Calculations on a Hf<sub>5</sub>Ge<sub>3</sub> contact on BAs (001) with r2SCAN with HSE06 band edges (remark: this method failed its lab check) yield an electron barrier of 1.12 eV and a hole barrier of 0.64 eV. Calculations on Pt<sub>2</sub>Si (112)/ScRh<sub>3</sub> (110) with r2SCAN+rVV10 yield a work of separation of 4.30 J/m², a shortest distance across of 2.35 Å and a contact potential of 0.97 eV. Experiment gives In on SiO2 a work of adhesion of 0.208 J/m² (429 K, liquid metal, in ultrahigh vacuum, sessile drop). Calculations on the In (101)/SiO<sub>2</sub> (100) (rutile type) interface with r2SCAN+rVV10 (remark: this method failed a lab check: a work of adhesion's change between two substrates) yield a work of separation of 0.26 J/m², a work of adhesion (at most twice the metal's surface energy) of 0.26 J/m² and a contact angle of 119 degrees. Calculations on Fm-3m NbN(100) on Cmce Ba2PdF6(100) with r2SCAN+rVV10 with HSE06 band edges (remark: this method failed a lab check: a barrier's change between two metals on one substrate) yield an electron barrier of 1.22 eV and a hole barrier of 2.81 eV. With r2SCAN+rVV10 with HSE06 band edges, we obtain for cubic ZrO<sub>2</sub> (111) grown on Sn<sub>2</sub>S<sub>3</sub> (001) a valence offset (film less substrate) of -2.84 eV and a conduction offset (film less substrate) of 0.93 eV. As measured, Mo on CdTe has a Schottky barrier for holes of 0.51 eV (film, back contact of CdTe solar cell, highest value found, J-V-T). Calculations on Mo on CdTe(110) with r2SCAN with HSE06 band edges (remark: this method failed a lab check: a barrier's change between two contacts on one III–V crystal; this method failed a lab check: a barrier's change between two nitrides or other such compounds on Si or Ge) yield an electron barrier of -0.01 eV and a hole barrier of 1.25 eV. With r2SCAN+rVV10 with HSE06 band edges, we obtain for MgSe<sub>2</sub> (100) contacted by cubic TaN (100) (remark: this method failed a lab check: a barrier's change between two metals on one substrate) an electron barrier of 1.75 eV and a hole barrier of 0.91 eV. With r2SCAN+rVV10 with HSE06 band edges, we obtain for ML SnO/Pt<sub>3</sub>Sn (111) (remark: this method failed a lab check: a barrier's change between two contacts, against spectra) an electron barrier of 1.52 eV and a hole barrier of 2.469 eV. With r2SCAN+rVV10 with HSE06 band edges, we obtain for ZnTe (110) grown on CsCl (110) a valence offset (film less substrate) of 1.41 eV and a conduction offset (film less substrate) of -3.14 eV. Calculations on hexagonal ZnS (10-10) [4H polytype]/KMgH<sub>3</sub> (100) with r2SCAN+rVV10 yield a work of separation of 0.75 J/m², a shortest distance across of 1.63 Å and an interface dipole of 2.26 eV. With r2SCAN+rVV10 with HSE06 band edges, we obtain for Bi(0001) on Sr2TiO4(001) (K2NiF4 structure) an electron barrier of 2.04 eV. With r2SCAN+rVV10, we obtain for I4/m Hf5Te4(110) on P63/mmc Ho(10-10) a work of separation of 1.84 J/m², a shortest distance across of 3.01 Å and a contact potential of -0.07 eV. Calculations on rhombohedral GeTe (11-20) grown on MgS (100) with r2SCAN+rVV10 with HSE06 band edges yield a valence offset (film less substrate) of 1.37 eV and a conduction offset (film less substrate) of -1.76 eV. Calculations on a largely disordered Sr<sub>3</sub>Rh electrode on a-ZrO<sub>2</sub> with r²SCAN (remark: a learned potential made the glass; this method failed its lab check) yield an effective work function of 3.404 eV. With HSE06, we obtain for interstitial Fe at the SiO<sub>2</sub>/Si(001) interface, graded model (1.69×10¹⁴ per cm²) (remark: energies inside the insulator are largely the cost of charging the slab; an idealized interface; this method failed its lab check) an energy relative to the main interface site (as an interstitial, in the interior of Si) of -0.23 eV and an energy relative to the main interface site (as an interstitial, in the interface) of 0.00 eV. Calculations on the Rh (111)/rutile-type SnO<sub>2</sub> (110) interface with r2SCAN+rVV10 with HSE06 band edges yield an electron barrier of 0.15 eV.